amorphous In-Ga-Zn oxide (In:Ga:Zn = 2:3:1), In atom (bonded to 5 O at 2.09 to 2.21 Å), defect-free, quenched sample 1 by HSE06 on r²SCAN geometries (remark: such values missed their lab check, which had only other elements; a learned potential made the glass) => quadrupole coupling C_Q of ¹¹⁵In 339 MHz
amorphous In-Ga-Zn oxide (In:Ga:Zn = 5:1:6), In atom (bonded to 6 O; to 5 O without the defect; 2.75 Å from the defect) at an O vacancy holding two H (charge +2; as one H on metal and a hydroxyl; the missing O was bonded to 1 In and 3 Zn; nearest metals Zn at 1.8 Å, In at 2.0 Å, Zn at 2.4 Å, Zn at 2.4 Å and In at 3.6 Å) by DFT (r2SCAN) (remark: such values missed their lab check, which had only other elements; a learned potential made the glass; includes a lasting rearrangement of the glass) => quadrupole coupling C_Q of ¹¹⁵In 112 MHz, field-gradient asymmetry η 0.80
InGaZnO4 (amorphous, low density, 4.75 g/cm³), In atom (bonded to 5 O; to 6 O without the defect; 3.00 Å from the defect) at interstitial H (charge -1; as a hydroxyl; nearest metals Ga at 2.4 Å, Zn at 2.5 Å, In at 2.5 Å, Zn at 3.0 Å and In at 3.0 Å) by DFT (r2SCAN) (remark: such values missed their lab check, which had only other elements; a learned potential made the glass; it may ionize in a larger cell; metals trap two of the electrons, and in HSE06 such forms are almost never as stable as charge +1) => quadrupole coupling C_Q of ¹¹⁵In -351 MHz, field-gradient asymmetry η 0.88
amorphous In-Ga oxide (In:Ga = 3:1), In atom (bonded to 6 O; to 7 O without the defect; 3.97 Å from the defect) at interstitial H (charge -1; as H on metal; nearest metals In at 1.8 Å, In at 2.1 Å, In at 3.1 Å, In at 3.5 Å and In at 3.7 Å) by DFT (r2SCAN) (remark: such values missed their lab check, which had only other elements; a learned potential made the glass; usually not the lowest form at this charge) => quadrupole coupling C_Q of ¹¹⁵In -97 MHz, field-gradient asymmetry η 0.32
amorphous In-Ga-Zn oxide (In:Ga:Zn = 1:2:1), In atom (bonded to 5 O; 2.81 Å from the defect) at an O vacancy holding one H (charge +1; as H on metal; the missing O was bonded to 2 In and 1 Ga; nearest metals In at 2.0 Å, In at 2.1 Å, Ga at 3.0 Å, In at 3.3 Å and Zn at 3.3 Å) by DFT (r2SCAN) (remark: such values missed their lab check, which had only other elements; a learned potential made the glass) => quadrupole coupling C_Q of ¹¹⁵In 298 MHz, field-gradient asymmetry η 0.48
amorphous In-Ga-Zn oxide (In:Ga:Zn = 2:1:2), In atom (bonded to 5 O at 2.12 to 2.17 Å), defect-free, quenched sample 1 by DFT (r2SCAN) (remark: such values missed their lab check, which had only other elements; a learned potential made the glass) => quadrupole coupling C_Q of ¹¹⁵In 180 MHz, field-gradient asymmetry η 0.71
amorphous In-Ga-Zn oxide (In:Ga:Zn = 3:1:2), In atom (bonded to 5 O; to 6 O without the defect; 2.95 Å from the defect) at interstitial H (charge -1; as a hydroxyl; nearest metals In at 2.3 Å, In at 2.4 Å, In at 2.4 Å, In at 2.8 Å and In at 2.9 Å) by DFT (r2SCAN) (remark: such values missed their lab check, which had only other elements; a learned potential made the glass; it may ionize in a larger cell; metals trap two of the electrons, and in HSE06 such forms are almost never as stable as charge +1) => quadrupole coupling C_Q of ¹¹⁵In 266 MHz, field-gradient asymmetry η 0.14
amorphous oxide with a metal composition of In:Ga:Zn = 2:1:1, In atom (bonded to 5 O; 3.20 Å from the defect) at interstitial H (charge -1; as H on metal; nearest metals Zn at 1.6 Å, Ga at 1.8 Å, In at 3.0 Å, In at 3.2 Å and Zn at 3.3 Å) by LAK on r²SCAN geometries (remark: such values missed their lab check, which had only other elements; a learned potential made the glass; usually not the lowest form at this charge) => quadrupole coupling C_Q of ¹¹⁵In 156 MHz
amorphous oxide with a metal composition of In:Ga:Zn = 5:1:3, In atom (bonded to 5 O; 3.42 Å from the defect) at an O vacancy holding one H (charge +1; as H on metal; the missing O was bonded to 3 In and 1 Zn; nearest metals In at 2.0 Å, In at 2.4 Å, In at 2.5 Å, Zn at 2.9 Å and In at 3.4 Å) by HSE06 on r²SCAN geometries (remark: such values missed their lab check, which had only other elements; a learned potential made the glass; the structure isn't a minimum in HSE06) => quadrupole coupling C_Q of ¹¹⁵In 241 MHz
amorphous In-Zn oxide (In:Zn = 1:1), In atom (bonded to 5 O; to 6 O without the defect; 2.02 Å from the defect) at an O vacancy (charge +2; the missing O was bonded to 2 In and 1 Zn; nearest metals In at 2.0 Å, In at 2.1 Å, Zn at 2.8 Å, Zn at 3.3 Å and Zn at 3.5 Å) by LAK on r²SCAN geometries (remark: such values missed their lab check, which had only other elements; a learned potential made the glass) => quadrupole coupling C_Q of ¹¹⁵In -169 MHz
amorphous oxide with a metal composition of In:Ga:Zn = 4:2:3, In atom (bonded to 5 O; 2.64 Å from the defect) at interstitial H (charge -1; as H on metal; nearest metals In at 1.8 Å, In at 2.0 Å, Ga at 2.1 Å, In at 2.6 Å and In at 3.5 Å) by HSE06 on r²SCAN geometries (remark: such values missed their lab check, which had only other elements; a learned potential made the glass; usually not the lowest form at this charge) => quadrupole coupling C_Q of ¹¹⁵In 139 MHz
amorphous In-Zn oxide (In:Zn = 1:2), In atom (bonded to 4 O and 1 H; to 5 O without the defect; 1.87 Å from the defect) at an O vacancy holding two H (charge +2; as one H on metal and a hydroxyl; the missing O was bonded to 2 In and 2 Zn; nearest metals Zn at 2.0 Å, In at 2.1 Å, In at 2.6 Å, Zn at 3.0 Å and Zn at 3.0 Å) by HSE06 on r²SCAN geometries (remark: such values missed their lab check, which had only other elements; a learned potential made the glass) => quadrupole coupling C_Q of ¹¹⁵In -194 MHz
In-Zn-O in the amorphous phase (In:Zn at. ratio 1:3), In atom (bonded to 5 O; 2.79 Å from the defect) at interstitial H (charge -1; as a hydroxyl; nearest metals Zn at 2.2 Å, Zn at 2.3 Å, Zn at 2.4 Å, Zn at 2.6 Å and In at 2.8 Å) by DFT (r2SCAN) (remark: such values missed their lab check, which had only other elements; a learned potential made the glass; it may ionize in a larger cell; metals trap two of the electrons, and in HSE06 such forms are almost never as stable as charge +1) => quadrupole coupling C_Q of ¹¹⁵In -275 MHz, field-gradient asymmetry η 0.31
amorphous oxide with a metal composition of In:Ga:Zn = 4:1:1, In atom (bonded to 5 O at 2.05 to 2.23 Å), sample 3, generated by quenching, no defect introduced by DFT (r2SCAN) (remark: such values missed their lab check, which had only other elements; a learned potential made the glass; the sign means little, as η is near 1) => quadrupole coupling C_Q of ¹¹⁵In 209 MHz, field-gradient asymmetry η 0.97
amorphous oxide with a metal composition of In:Ga:Zn = 3:1:1, In atom (with a share of the trapped electrons; neighbours O at 2.06, 2.07, 2.18 and 2.18 Å; nearest metal In at 2.72 Å; 2.48 Å from the defect) at interstitial H (charge -1; as a hydroxyl; nearest metals Ga at 2.3 Å, In at 2.5 Å, In at 2.5 Å, In at 2.8 Å and Ga at 2.9 Å) by LAK on r²SCAN geometries (remark: such values missed their lab check, which had only other elements; a learned potential made the glass; it may ionize in a larger cell; metals trap two of the electrons, and in HSE06 such forms are almost never as stable as charge +1; includes a lasting rearrangement of the glass) => quadrupole coupling C_Q of ¹¹⁵In -211 MHz, field-gradient asymmetry η 0.75
amorphous oxide with a metal composition of In:Ga:Zn = 1:1:4, In atom (bonded to 5 O; 3.80 Å from the defect) at an O vacancy (charge +2; the missing O was bonded to 2 In and 2 Zn; nearest metals Zn at 2.4 Å, In at 2.4 Å, In at 2.4 Å, Zn at 2.9 Å and Zn at 3.4 Å) by HSE06 on r²SCAN geometries (remark: such values missed their lab check, which had only other elements; a learned potential made the glass) => quadrupole coupling C_Q of ¹¹⁵In -266 MHz